Calculated properties

Within r2SCAN+rVV10, initially clean wurtzite ZnO (10-10) with 1.5 O per nm² replaced by Br at 2 Br per O (1.34 nm² cell) (remark: a rebuilt layer, which a real surface needn't reach) is found to have a number of cleaved back bonds in the supercell of 2. Within r2SCAN+rVV10, fluorinated anatase TiO2(101), with 5.2 terminal F and 5.2 bridging F per nm², after replacing 2.6 O per nm² by 2 F each (1.16 nm² cell) (remark: a rebuilt layer, which a real surface needn't reach) is found to have a number of cleaved back bonds in the supercell of 4.